We ran PBEsol on HSE06 geometries on Be on B's site next to Be on B's site in h-BN (P63/mmc) (at the measured lattice, charge -1, spin 1/2, about C2 symmetry, nucleus: B with 3 N at 1.41 to 1.47 Å, 3.86 Å from the atom with the most spin, mean of 2 alike) and found that its isotropic ¹¹B hyperfine coupling a is 3.02 MHz, its axial ¹¹B hyperfine coupling b (A∥ = a + 2b) is 1.39 MHz, its quadrupole coupling eQVzz/h of ¹¹B is 3.41 MHz and its net spin on the atom (in its Voronoi cell) is 0.005 electrons.